DFT results

crystal	space group	system	functional	remark	²⁹Si isotropic hyperfine coupling constant [MHz]	anisotropic ²⁹Si hyperfine constant b (A∥ = a + 2b) [MHz]
α-quartz SiO2	P3221	Ga on Si's site next to N on O's site, charge -1, spin 1/2, about C1 symmetry, nucleus: Si with 3 O at 1.62 to 1.63 Å and 1 N at 1.69 Å, 1.69 Å from the atom with the most spin	r²SCAN on HSE06 geometries	the isotropic part lacks core polarization	45.6	1.27
Si	-	Fe interstitial defect paired with a substitutional B impurity, charge +1, spin 2, about Cs symmetry, nucleus: Si with 4 Si at 2.37 to 2.45 Å and 1 Fe at 2.49 Å, 2.49 Å from the atom with the most spin	PBEsol on HSE06 geometries	the isotropic part lacks core polarization	-2.79	-1.38